Computed values

DFT-PBEsol gives Ba-doped anatase TiO2 with 1 Ba substituting for Ti and 1 oxygen vacancy per 8 formula units (most favorable arrangement found, no external stress) (remark: the same calculation in r2SCAN+rVV10 missed its lab check; the rutile cell is partly reconstructed; the anatase cell is probably only metastable; the anatase cell is partly reconstructed; these methods wrongly put other TiO2 phases below rutile) a relative energy (rutile = 0) of -90.7 meV per formula unit.
r2SCAN-D4/SMD//B3LYP-D4 predicts that aqueous-phase scission of the gallium–nitrogen bond in Ga(OH)2(H2O)-NH2 (a molecular model for GaN) by HCl (reactants plus 3 explicit H2O, preformed etchant complex conc. 1 M, incoming group attaches to the metal first) (remark: this method missed its lab check; includes the metal's uptake of water; the metal may hold too few waters) has a Gibbs free energy of association of the separated reactants into the reactant complex at 25 °C of -18.9 kJ/mol, a G(TS1) − G(separated reactants) for Ga–Cl formation at 25 °C of -12.9 kJ/mol, a Gibbs free energy change from the separated reactants to the bond-intact intermediate bearing a new non-water ligand on the metal center at 25 °C of -30.1 kJ/mol, a Gibbs energy at 25 °C of the second transition state, where the gallium–nitrogen bond breaks, referenced to infinitely separated reactants of 7.7 kJ/mol and a ΔG of the product complex vs. separated reactants (25 °C) of -38.2 kJ/mol.
DFT-r2SCAN predicts that magnesium- and silicon-codoped wurtzite AlN, with 16.7% and 16.7% of cation sites occupied, respectively ((0001) film, in-plane biaxial strain -3%, a single quasi-random Al32Mg8Si8N48 configuration) (remark: the same calculation in r2SCAN+rVV10 missed its lab check) has a piezoelectric coupling coefficient kt^2 of 2.2 %.
transition-state theory on optB88-vdW//r2SCAN+rVV10 predicts that the reaction Mo(CO)6 → Mo(CO)5* + CO on amorphous Si2N2O surface model with NH2, OH and NH groups at respective areal densities of 1.7, 3.4 and 3.4 nm⁻² (1.18 nm² surface unit cell, gas-phase pressure of 10 Pa) (remark: r2SCAN+rVV10 missed its lab check on sticking probabilities; its edge-sharing tetrahedra may be unusually reactive; one patch of a glass that a learned potential made; the slab has a lower form) has an Arrhenius activation energy for reaction from the adsorbed state (250 °C) of 1.15 eV, a decadic logarithm of the rate coefficient in s⁻¹ for reaction out of the adsorbed state at 250 °C of 2.1, a log10 of the backward rate constant (s⁻¹) at 250 °C of 8.7 and a log10 of the reactive uptake coefficient at 250 °C of -8.8.
r2SCAN+rVV10 gives initially clean Ni(100) after adsorption of 4.2 N atoms per nm² (surface area of 0.96 nm² per cell) (remark: from a provisional projection; its electronic state is in doubt) a mean N-Ni ICOHP for added nitrogen bonded to 4 Ni of -3.38 eV and a mean N-Ni bond order (ICOBI) for added N bonded to 4 Ni of 0.47.
r2SCAN+rVV10 gives the reaction O-H* + Mo(PhEt)2 → O-Mo(PhEt)(PhEt·H)* (Mo(PhEt)2 = bis(ethylbenzene)molybdenum) at a full inhibitor layer of (dimethylamino)trimethylsilane (bound by SiMe3(NMe2) + H* → SiC3H9* + C2H7N; 2.8 per nm²) on amorphous SiO2 with 4.1 OH/nm² (A = 1.45 nm² per cell) (remark: a spectator ligand has slipped on or left its metal; an unconfirmed saddle; one patch of a glass that a learned potential made; the slab has a lower form) a qB(reacting O, TS) from Bader charge analysis of -1.45 e, a qB(reacting H, TS) from Bader charge analysis of 0.13 e, a qB(reacting Mo, TS) from Bader charge analysis of 1.26 e and a qB(reacting C, TS) from Bader charge analysis of -0.13 e.
ωB97X-D3(BJ) gives the gas-phase insertion Si(CH3)3(N(CH3)2) + SiCl2 → CH3N(CH3)Si(CH3)2SiCl2CH3 a S(TS) − S(separated reactants) at 298 K and 1 bar on the singlet spin surface of -208.3 J/(mol K) and a ZPE(TS) − ΣZPE(isolated reactants) for the singlet path of 7.8 kJ/mol.
DFT-r2SCAN gives C at the (21-31) twin boundary in hcp Ru (lowest-energy site, one solute atom per 0.93 nm²) a minimum C-Ru distance from the solute of 2.01 Å, a C solute charge from Bader analysis of -0.82 e and a Voronoi polyhedral volume of the C solute atom of 10.1 Å3.
r2SCAN+rVV10 predicts that Au/1H-WSe2 monolayer with one upper-face Se monovacancy (one Au atom, no substrate) (at the highest point of the minimum-energy path through the sheet) has a Δz from the sheet mid-plane (positive upward) of -1.66 Å, a Bader charge of Au of -0.33 e, a Hirshfeld-partitioned spin magnetization on Au of 0.07 μ_B, a total spin moment M_tot of 1 μ_B, a minimum Au–Se distance of 2.32 Å and a minimum Au–W distance of 2.53 Å.
RPBE on rescaled r2SCAN geometries gives a free-standing 0.64 nm thick (100) film of Mo2N (space group I41/amd) (3 atomic layers) (remark: this method missed its lab check on elements' work functions) a workfunction ϕ of 3.81 eV.
r2SCAN+rVV10 gives the reaction Cl* + H* → HCl(g) (recombinative desorption) at facing atoms of two dimer rows (Ge-Cl and Ge-H) on otherwise H-saturated Si(001)(2×1) (A = 2.36 nm² per surface cell) (remark: a state with two lone dangling bonds may have a lower, spin-polarized form) a zero-point energy correction to the reaction energy to the separated products of -0.06 eV.
scalar-relativistic Hartree-Fock gives an isolated pair of neutral Mn and Xe atoms (lowest electronic state found, head-on collision, by centre-of-mass energy) (remark: not checked against measurements) an internuclear separation at closest approach for E = 1 eV of 2.847 Å, an internuclear separation at closest approach for E = 3 eV of 2.321 Å, an internuclear separation at closest approach for E = 10 eV of 1.859 Å, an internuclear separation at closest approach for E = 30 eV of 1.496 Å, an internuclear separation at closest approach for E = 100 eV of 1.151 Å and an internuclear separation at closest approach for E = 300 eV of 0.881 Å.
rev-vdW-DF2 with HSE06 band edges predicts that an O substitutional on Se in As2Se3 (space group C2/m, No. 12) (4i site, CN = 3 (As), d_avg = 2.64 Å, each μ equal to that of the pure element) (remark: a lower state may be missing; not checked against measurements) has a formation energy (EF = Eg/2) of -1.09 eV and a thermodynamically stable charge state at EF = E_VBM + Eg/2 of 0.00 e.
HSE06 at r2SCAN's lattice predicts that the Au-F pair (Au_{Si}–F_{i}) in Si (charge +2, Cs but nearly C3v symmetry, local vibrational mode: the only one, mainly a stretch of Si-F) has a harmonic wavenumber for a supercell of 64 lattice sites with single-k-point sampling of 818 1/cm.
RPBE gives a single Cu adatom on Ta(110) with Sn in a quarter of its top layer (remark: not checked against measurements; the added element's arrangement is assumed) a ΔE_hop, easy direction of 0.704 eV and an Ea for exchange with a surface atom of 1.031 eV.
r2SCAN+rVV10 gives a free-standing (001) film of 6 cation layers cut from polar orthorhombic (Pca21) ZrO2 (polar axis c, with 1 × (O added as a peroxide) on each face per 27 Å² cell, faces named by its polarization as cut) (remark: not checked against measurements; the film left that phase as it relaxed, and what it became depends on the search) a mean cation q_Bader (cation layer 1 from the +P face) of 2.62 e, a mean cation q_Bader (cation layer 2 from the +P face) of 2.67 e, a mean cation q_Bader (cation layer 3 from the +P face) of 2.67 e, a mean cation q_Bader (cation layer 4 from the +P face) of 2.67 e, a mean cation q_Bader (cation layer 5 from the +P face) of 2.67 e and a mean cation q_Bader (cation layer 6 from the +P face) of 2.62 e.
r2SCAN ΔSCF on r2SCAN+rVV10 geometries predicts that a Si atom (in Cl3Si; bonded to 3 Cl, and to F of the surface) of reacted SiCl4 (split into Cl3Si (on F) and Cl (on Al)) on AlN(0001) slab with three F adatoms per four first-layer Al atoms (adsorption density 1.00 nm⁻²) (remark: not checked against measurements; the slab has an unscreened polarization field; other products may be lower) has a Si 2p3/2 chemical shift referenced to the silicon atom bonded to 4 Cl in the free SiCl4 molecule of 0.77 eV, an initial-state contribution to the Si 2p3/2 core-level shift relative to Si bonded to 4 Cl in gas-phase SiCl4 of 1.58 eV and a final-state term of ΔBE(Si 2p3/2) vs. gas-phase SiCl4 (reference Si bonded to 4 Cl) of -0.81 eV.
HSE06 on r2SCAN geometries predicts that a Ga atom (bonded to 4 O; 3.00 Å from the defect) at interstitial H (charge +1; as a hydroxyl; nearest metals Zn at 2.4 Å, Zn at 2.6 Å, Zn at 2.6 Å, Zn at 3.0 Å and Ga at 3.0 Å) in amorphous gallium zinc oxide with an atomic Ga:Zn ratio of 1:5 (remark: such values missed their lab check; a learned potential made the glass) has a C_Q(⁷¹Ga) of -23.4 MHz.
DFT-PBEsol predicts that o-Hf0.5Zr0.5O2 (Pca2₁, polar) (film orientation (101), biaxial strain +2%, alloy model: one Hf16Zr16O64 SQS, domain state: single, tensor axes: 1 = long axis, 3 = P direction from the fluorite reference) (remark: not checked against measurements) has a C44 of 78 GPa, a C55 of 69 GPa and a C66 of 110 GPa.
PBEsol + dilute-defect thermodynamics with r2SCAN vibrations gives Os on Al's site paired with interstitial Al in Os2Al3 (space group I4/mmm) (lowest such form found) (remark: not checked against measurements; uses lower magnetic states in which it wasn't relaxed) a log10 of the equilibrium defect site fraction (per lattice site) at 400 °C, on-stoichiometry of -46.5, a base-10 logarithm of the equilibrium number of defects per lattice site at 400 °C in off-stoichiometric material with 0.2 at.% excess aluminum of -51.5 and a base-10 logarithm of the equilibrium number of defects per lattice site at 400 °C in off-stoichiometric material with 0.2 at.% excess osmium of -41.5.
PBE0-D3(BJ)//ωB97X-D3(BJ) gives the process e⁻ + Mg(SiH3)Cl → MgCl + SiH3⁻ (dissociative attachment, gas phase) (remark: not checked against measurements) an Eth (thermochemical, 0 K) of 1.13 eV.
ωB97M-V/SMD//B3LYP-D4 gives the intermediate of the Al(OH)2(H2O)-NHAl(OH)2(H2O) + HCl reaction (AlN cluster model, Al–N cleavage, in water) (3 further explicit waters, etchant at 1 mol/L, its parts already together, a path on which the metal first binds the new group; at this point: with the bond whole and a new group other than water on the metal) a Wiberg bond index of the Al–N bond to the leaving group of 0.46, an intrinsic atomic orbital (IAO) charge on the Al center of 1.35 e, a q_IAO(leaving N) of -1.05 e and a WBI(Al–Cl, new bond) of 0.75.
DFT-r2SCAN gives an In atom (neighbours O at 2.08, 2.13 and 2.15 Å; H at 2.19 Å; nearest metal Zn at 3.00 Å; 1.81 Å from the defect) with the most spin in its sphere at an O vacancy holding one H (charge 0; as H on metal; the missing O was bonded to 1 In, 1 Ga and 1 Zn; nearest metals In at 1.8 Å, Zn at 2.0 Å, Ga at 2.3 Å, In at 3.7 Å and Zn at 4.1 Å) in low-density amorphous structure of InGaZnO4 at 4.75 grams per cubic centimetre (remark: a learned potential made the glass; this form is never the stable one in HSE06) an atomic s spin population ρs in the PAW sphere of 0.137 electrons, a p-electron spin moment of the atom within its PAW sphere of 0.067 electrons and an on-site d spin population (PAW sphere) of 0.001 electrons.
optB88-vdW//PBE0-D3(BJ) gives the gas-phase reaction Al(iPr-amd)Cl2 → AlHCl2 + CH3CH(CH3)NC(CH3)NC(CH3)CH3 (iPr-amd: N,N'-diisopropylacetamidinate) (remark: not checked against measurements) a ΔrH(298 K) of 290.1 kJ/mol.
DFT (LDA) predicts that rutile TiO2 ((110) film at 0% biaxial strain, space group P42/mnm, the ideal rutile cell's axes a ≤ b, single domain at 0 K and fixed strain) (remark: the same calculation in r2SCAN+rVV10 missed its lab check; undoped rutile TiO2 comes out much too soft) has a large-signal εr (E ⊥ film plane, ±1 MV/cm) of 163, a through-thickness polarization induced by a 1 MV/cm field of 14.35 μC/cm² and a stored energy density U (E = 1 MV/cm, out of plane) of 6.54 J/cm³.
vdW-DF2 gives HfCl4 adsorbed on bare Cu(111) (coverage 1.14 per nm², intact) (remark: the same calculation in r2SCAN+rVV10 missed its lab check) an adsorption energy (negative if bound) of -0.16 eV.
ωB97M-V//ωB97X-D3(BJ) gives the gas-phase dissociation BiMe2⁻ → BiMe + CH3⁻ (remark: not checked against measurements) a ΔE_diss(0 K) of 2.66 eV.
PBEsol + defect scattering theory predicts that a Cl substitutional on Al in Al5W (space group P6322, No. 182) (Al 2d site) (remark: not checked against measurements; only the initial slope, as a whole at.% may add far less) has an orientationally averaged specific residual resistivity (dilute limit) of 56.8 μΩ cm per at.%.
DFT-r2SCAN predicts that interstitial Cl in Ge has a r_min(Cl–Ge), charge state q = +1 of 2.25 Å.
DFT-r2SCAN predicts that an In atom (bonded to 5 O; 3.18 Å from the defect) at interstitial H (charge +1; as a hydroxyl; nearest metals In at 2.5 Å, In at 2.7 Å, Ga at 3.0 Å, In at 3.2 Å and In at 3.3 Å) in amorphous In-Ga-Zn-O (In:Ga:Zn = 1:4:1) (remark: not checked against measurements; a learned potential made the glass; without the cell's charged background, about 0.2 eV higher per unit of positive charge; with the core hole its sign may differ) has an initial-state contribution to the In 1s binding energy shift from the average over In atoms in the defect-free film of 0.42 eV and an initial-state In 1s core-level shift (CLS) from the same atom's binding energy in the pristine structure of 0.06 eV.
DFT-HSE06 gives an As substitutional on Si in β-Si3N4 (q = -1, As displaced from the lattice site on relaxation, similar to a vacancy–interstitial complex) (remark: its small supercell probably lowers the symmetry) a d(As–N) for the nearest N atom among the neighbours of As and of its original site of 1.86 Å, a longitudinal spring constant between arsenic and its nearest nitrogen atom among the neighbors of its relaxed and initial positions of 13.4 eV/Å², an As–N distance for the 2nd to 3rd nearest N atoms among the neighbors of As and of its initial site of 1.90 Å, a longitudinal force constant between As and each of the 2nd to 3rd nearest N atoms neighboring it or its starting site of 11.2 eV/Å², an arsenic–nitrogen separation for the 4th closest N in the combined coordination environment of As and its unrelaxed site of 3.33 Å and an As–N stretching force constant for the 4th nearest N among the neighbors of As and of its initial site of -0.9 eV/Å².
scalar-relativistic r2SCAN predicts that a pair of neutral S and W atoms in vacuum (lowest state found, E_int/Vnn, with Vnn the nuclear repulsion energy) (remark: not checked against measurements; lacks spin-orbit coupling, which matters here) has a screening function at an interatomic distance of 0.9 Å of 0.0105, a screening function at an interatomic distance of 1 Å of 0.00728, a screening function at an interatomic distance of 1.1 Å of 0.00509, a screening function at an interatomic distance of 1.2 Å of 0.00352, a screening function at an interatomic distance of 1.3 Å of 0.00230 and a screening function at an interatomic distance of 1.4 Å of 0.00139.